Within r2SCAN meta-GGA, the Σ7 (111) twist grain boundary in diamond-cubic Si (remark: may depend on the cell's size) is found to have a shortest Si-Si distance of 2.28 Å.